First-principles data

| crystal | system | theory | remark | result |
|---|---|---|---|---|
| CO adsorbed on Si(100)-(2×1), with one Br on each dimer atom | coverage 0.85 per nm², intact | rev-vdW-DF2//r²SCAN+rVV10 | not checked against measurements | adsorbate binding energy Eb (more negative = stronger binding) -0.10 eV |
| B2H6/m-HfO2(001) (clean surface) | coverage 0.95 per nm², intact | ωB97M-V//r²SCAN+rVV10 | not checked against measurements; the surface is metastable, as it has a lower form; at best metastable, as a reacted form is lower in r2SCAN+rVV10; a bond of the surface opens | adsorbate binding energy Eb (more negative = stronger binding) -0.80 eV |
| Si2H6 adsorbed on Ru/Si-terminated CsCl-type RuSi(110) precovered with 2.1 tmm per nm² | 0.97 nm² cell, tmm: trimethylenemethane | optB88-vdW//rev-vdW-DF2 | the same calculation in rev-vdW-DF2 missed its lab check on clean surfaces; an adsorbate has partly split; it may split as it lands | adsorption energy ΔE_ads (exothermic negative) -2.45 eV; adsorption energy relative to that on the clean surface (positive = destabilized) 0.10 eV |
| NO on the α-cristobalite SiO2(101) facet with 4.9 Si–CH3 moieties per nm² | coverage 0.61 per nm², intact | HSE06-D3//r²SCAN+rVV10 | not checked against measurements; at best metastable, as a reacted form is lower in r2SCAN+rVV10 | adsorbate binding energy Eb (more negative = stronger binding) -0.14 eV |
| HI adsorbed on CH3-precovered Ru(0001) with 6.9 CH3 per nm² | 1.02 nm² cell | r²SCAN+rVV10//rev-vdW-DF2 | the same calculation in rev-vdW-DF2 missed its lab check on clean surfaces | adsorption energy ΔE_ads (exothermic negative) -0.26 eV |
| CoCp2 adsorbed on GaN(0001), with NH2 on three in four of the top Ga atoms and NH3 on the rest | coverage 0.95 per nm², intact | rev-vdW-DF2//r²SCAN+rVV10 | not checked against measurements; the slab has an unscreened polarization field | adsorbate binding energy Eb (more negative = stronger binding) -0.43 eV |
| Al(CH3CH(CH2)CH3)3 on the Al termination of NiAl(100) | - | r²SCAN+rVV10//rev-vdW-DF2 | the same calculation in rev-vdW-DF2 missed its lab check; some starts fell apart, so it may be short-lived | adsorption energy ΔE_ads (exothermic negative) -1.91 eV; formation energy relative to Al(s), CH4(g) and H2(g) 6.86 eV |
| cyclo[CH(SiH3)CHCHCHCH] adsorbed on Ni/Si-terminated NiSi(010) (axes b < a < c) | - | r²SCAN+rVV10//rev-vdW-DF2 | the same calculation in rev-vdW-DF2 missed its lab check | adsorption energy ΔE_ads (exothermic negative) -3.19 eV; formation energy referenced to gas-phase SiH4, CH4 and H2 3.57 eV |
| (CH3)2NNH2 adsorbed on Mo(110) precovered with 1.1 PhMe per nm² | 1.75 nm² cell | rev-vdW-DF2 | this method missed its lab check on clean surfaces | adsorption energy ΔE_ads (exothermic negative) -1.53 eV |
| C6H5NH2 adsorbed on clean GaP(110) | coverage 0.80 per nm², intact | ωB97M-V//r²SCAN+rVV10 | the same calculation in r2SCAN+rVV10 missed its lab check | adsorbate binding energy Eb (more negative = stronger binding) -1.51 eV |
| Sc(N(CH3)2)3 adsorbed on Al/Sc-terminated Al3Sc(111) precovered with 15.3 Al per nm² | 2.03 nm² cell | RPBE//rev-vdW-DF2 | the same calculation in rev-vdW-DF2 missed its lab check on clean surfaces; the surface itself rearranges; an adsorbed state may be short-lived | adsorption energy ΔE_ads (exothermic negative) -2.49 eV; adsorption energy relative to that on the clean surface (positive = destabilized) -1.74 eV |
| IrCl3(ads) on Si-precovered Ir(111) with an Si areal density of 7.8 × 10^14 cm⁻² | 1.03 nm² cell | optB88-vdW//rev-vdW-DF2 | the same calculation in rev-vdW-DF2 missed its lab check on clean surfaces; the surface itself rearranges; a pose with a barely broken bond is lower; an adsorbed state may be short-lived; it may split as it lands | adsorption energy ΔE_ads (exothermic negative) -5.00 eV |
| RhCl(CO)2 adsorbed on Si-terminated MnP-structured RhSi(011) (b < a < c) precovered with 12.6 Si nm⁻² | 1.58 nm² cell | RPBE//rev-vdW-DF2 | the same calculation in rev-vdW-DF2 missed its lab check on clean surfaces; the surface itself rearranges; an adsorbed state may be short-lived; it may split as it lands; the search may have missed a lower arrangement of the layer | adsorption energy ΔE_ads (exothermic negative) -1.77 eV; adsorption energy relative to that on the clean surface (positive = destabilized) 0.23 eV |
| Si2H6 on the Si-terminated tetragonal WSi2(112) surface at an initial Br coverage of 6.4 atoms/nm² | 1.24 nm² cell | optB88-vdW//rev-vdW-DF2 | the same calculation in rev-vdW-DF2 missed its lab check on clean surfaces; the surface itself rearranges; the layer has a lower arrangement that the search missed | adsorption energy ΔE_ads (exothermic negative) -0.47 eV; adsorption energy relative to that on the clean surface (positive = destabilized) 0.00 eV |
| NO on clean MgO(100) | coverage 0.71 per nm², intact | r²SCAN+rVV10 | not checked against measurements | adsorbate binding energy Eb (more negative = stronger binding) -0.36 eV |
| CO2 adsorbed on Ni-terminated δ-Ni2Si(100) (axes b < a < c) precovered with 5.7 CO per nm² | 1.05 nm² cell | r²SCAN+rVV10//rev-vdW-DF2 | the same calculation in rev-vdW-DF2 missed its lab check on clean surfaces | adsorption energy ΔE_ads (exothermic negative) -0.31 eV |